{"formula": "TiTaMo2Co12", "sg": "P-6m2", "case": "neutral Ti_{Mo}, 48-atom supercell", "xc": "OFR2", "density of states within about 0.4 eV of the Fermi energy [states/eV per atom]": 0.986}
{"formula": "ordered CuAlS0.5Se1.5", "sg": "C2", "case": "Co_{Cu}, 25% Co doping", "xc": "DFT-r2SCAN", "total spin magnetic moment of the cell [Bohr magnetons]": 2, "largest on-site spin moment [Bohr magnetons]": 1.803}
{"formula": "FeCo6Ge", "sg": "P-6m2", "case": "Ni_{Co} (site 1 of 2), 1 in every 18 substituted", "xc": "DFT-PBEsol", "density of states within about 0.4 eV of the Fermi energy [states/eV per atom]": 1.242, "DOS spin polarization near EF [%]": -36.96, "total spin magnetic moment of the cell [Bohr magnetons]": 29.61, "largest on-site spin moment [Bohr magnetons]": 2.446}
{"formula": "FeCoPt2Ni3", "sg": "P2/m", "xc": "DFT-PBEsol", "density of states within about 0.4 eV of the Fermi energy [states/eV per atom]": 1.181, "DOS spin polarization near EF [%]": -58.44, "largest on-site spin moment [Bohr magnetons]": 2.844, "mixing enthalpy with respect to R-3m Co2Pt2Ni3 and R-3m Fe2Pt2Ni3 [meV/atom]": -9.923}
{"formula": "SrY4Se5", "sg": "C2/m", "xc": "DFT-PBEsol", "remark": "without LO-TO splitting", "highest phonon wavenumber at q = 0 (without LO–TO splitting) [1/cm]": 219}
{"formula": "BeZnS2", "sg": "I-42d", "case": "(110) surface, film thickness 3.6 Å", "xc": "DFT-HSE06", "electron affinity (EA) [eV]": 2.40}
{"formula": "LuNiAl2", "sg": "Cmcm", "case": "(001) surface, 13.5 Å film", "xc": "DFT (LDA)", "workfunction [eV]": 4.17}
{"formula": "MgAgCu", "sg": "P4/nmm", "case": "(100) surface, 7.6 Å film", "xc": "r2SCAN+SOC", "density of states within about 0.2 eV of the Fermi energy [states/eV per atom]": 0.326}
{"formula": "Ca2LaInSe2S2", "sg": "P2/m", "xc": "MS1", "V/N [Å^3/atom]": 27.5}
{"formula": "CdSe", "sg": "P42/mnm", "xc": "r2SCAN+D3(BJ)-ATM+SOC", "remark": "doubtful: it includes the strain energy of another functional's geometry", "heat of formation [eV/atom]": -0.69, "observed": "CdSe (α, P63mc): formation enthalpy -142.3 kJ/mol (298.15 K, third law evaluation, transpiration vapour pressure)"}
{"formula": "InSiS3", "sg": "C2/m", "case": "sheet, 2-layer", "xc": "r2SCAN+D3(BJ)", "electron affinity (EA) [eV]": 4.31}
{"formula": "B2 MnPd", "sg": "Pm-3m", "case": "Cd_{Pd}, 1 in every 16 substituted", "xc": "DFT-r2SCAN", "remark": "not the ground state", "lattice parameter a [Å]": 3.122, "average distance from the impurity site to the 8 nearest atoms [Å]": 2.761, "relative variation of the volume per atom [%]": 1.001}
{"formula": "V4Au2CN", "sg": "P-3m1", "case": "O substituting for C, 1 in 4", "xc": "DFT-r2SCAN", "lattice parameter a [Å]": 2.943, "c-axis lattice parameter [Å]": 13.09, "average distance from the impurity site to the 6 nearest atoms [Å]": 2.028, "relative variation of the volume per atom [%]": 0.050}
{"formula": "ordered Sn0.5Ge0.25Si0.25", "sg": "Ama2", "xc": "PET-OMat-S (machine-learned potential)", "remark": "without LO-TO splitting", "highest phonon wavenumber at q = 0 (without LO–TO splitting) [1/cm]": 341}
{"formula": "Mn2ZnAl", "sg": "P4/mmm", "xc": "DFT-PBEsol", "elastic stiffness constant C13 [GPa]": 110.9, "elastic stiffness constant C33 [GPa]": 167.0, "elastic stiffness constant C44 [GPa]": 126.3, "largest on-site spin moment [Bohr magnetons]": 2.574, "VRH Poisson's ratio": 0.254, "speed of sound (longitudinal, polycrystalline) [km/s]": 6.015}
{"formula": "Ag2HgSnS2Te2", "sg": "C2", "case": "Tl_{Hg}, 1 in every 4 substituted", "xc": "OFR2", "calculated E_LUMO − E_HOMO [eV]": 0.000}
{"formula": "InAu2SbBi2", "sg": "R3m", "case": "(11-20) surface, film thickness 4.7 Å", "xc": "DFT-r2SCAN", "specific surface energy [J/m²]": 0.34}
{"formula": "RhBi4", "sg": "P4/nbm", "case": "(110) surface, 6.6 Å film", "xc": "MACE-MPA-0 (machine-learned potential)", "specific surface energy [J/m²]": 0.43}
{"formula": "Ni8Cu3", "sg": "C2/m", "xc": "DFT-PBEsol", "heat of formation [eV/atom]": 0.03}
{"formula": "TaWN", "sg": "P31m", "case": "(10-10) surface, film thickness 13.5 Å", "xc": "optB88-vdW", "density of states within about 0.2 eV of the Fermi energy [states/eV per atom]": 0.573}
{"formula": "Y3ScIn4", "sg": "P4/mmm", "case": "neutral In vacancy (8-fold site), 32-atom cell, from the pure elements", "xc": "DFT-HSE06", "remark": "doubtful: it includes the strain energy of another functional's geometry", "defect formation energy [eV]": 1.26}
{"formula": "Sc5Te2", "sg": "Cmcm", "case": "neutral V_{Sc} (site 2 of 5), Sc-rich limit, 28-atom supercell", "xc": "DFT-PBEsol", "remark": "doubtful: it relaxed to a cell whose proportions differ from the given one's by over 8%", "defect formation energy [eV]": 0.67}
{"formula": "NbCo3", "sg": "R-3m", "case": "(0001) surface, film thickness 8.2 Å", "xc": "DFT-PBEsol", "average nearest-neighbor distance ⟨dNN⟩ [Å]": 2.468, "geometric slab thickness excluding atomic radii [Å]": 6.128, "minimum nearest-neighbour distance [Å]": 2.448}
{"formula": "In3Ga2As4Sb", "sg": "Cm", "case": "(010) surface, 8.5 Å film", "xc": "PBEsol+D3", "electron affinity (EA) [eV]": 3.96}